First-principles data

Q: What does GGA-PBE give for Co2PdMn (P4mm)?
A: The cell parameter a is 2.789 angstrom, the c-axis lattice parameter is 13.10 angstrom, the crystallographic density Dx is 9.105 g/cm^3, the mean nearest-neighbour distance is 2.518 angstrom, the min. Co–1NN distance is 2.412 angstrom and the maximum first-shell bond length around cobalt is 2.925 angstrom.

Q: What does GGA-PBEsol give for Al5Ga3N8 (Cm) (-0.5% biaxial strain in the (001) plane)?
A: The volume is 10.7 Å³ per atom.